r2SCAN ΔSCF run on α-quartz silicon dioxide (No. 154), C–C defect pair (C_Si–C_O), charge 0, atom: C with 2 O at 1.33 to 1.34 Å and 1 C at 1.36 Å, part of the defect (remark: such values missed their lab check) finished: C 1s core-level shift with respect to C_Si in the 0 charge state = -4.17 eV, initial-state contribution to the C 1s core-level shift relative to substitutional C on the Si site in charge state 0 = -3.41 eV, final-state contribution to the C 1s core-level shift relative to C on the Si site in charge state 0 = -0.76 eV
r2SCAN ΔSCF on r2SCAN+rVV10 geometries run on Ru(0001)-(1×1)-H with H in all fcc hollows, C atom (bonded to 2 N, and to Ru of the surface) of intact adsorbed 1,3-dimethylimidazol-2-ylidene, adsorbate coverage of 0.99 per nm² (remark: not checked against measurements; at best metastable, as a reacted form is lower) finished: core-level C 1s binding-energy shift (relative to C bonded to 2 N in gaseous IMe, after adding the adsorbate-free surface's work function) = 0.97 eV, initial-state part of the C 1s shift (relative to C bonded to 2 N in gaseous IMe, after adding the adsorbate-free surface's work function) = 3.58 eV, final-state (screening) part of the C 1s shift (relative to C bonded to 2 N in gaseous IMe, after adding the adsorbate-free surface's work function) = -2.61 eV
HSE06 ΔSCF on r2SCAN+rVV10 geometries run on hydroxylated m-HfO2(-111) slab with 2.3 singly coordinated and 2.3 bridge-bonded OH groups per nm² of surface, C atom (bonded to O and 2 C, and to O of the surface) of intact adsorbed acetone, adsorbate coverage of 0.76 per nm² (remark: not checked against measurements; a bond of the surface opens) finished: core-level C 1s binding-energy shift (relative to C bonded to O and 2 C in gaseous acetone) = -0.48 eV
r2SCAN ΔSCF on r2SCAN+rVV10 geometries run on adsorbate-free Mo(110), C atom (bonded to 3 H and C) of intact adsorbed RuCpEt(CO)2, adsorbate coverage of 0.89 per nm² (remark: not checked against measurements) finished: core-level C 1s binding-energy shift (relative to C bonded to 3 H and C in gaseous RuCpEt(CO)2, after adding the adsorbate-free surface's work function) = -0.88 eV, initial-state part of the C 1s shift (relative to C bonded to 3 H and C in gaseous RuCpEt(CO)2, after adding the adsorbate-free surface's work function) = 1.03 eV, final-state (screening) part of the C 1s shift (relative to C bonded to 3 H and C in gaseous RuCpEt(CO)2, after adding the adsorbate-free surface's work function) = -1.91 eV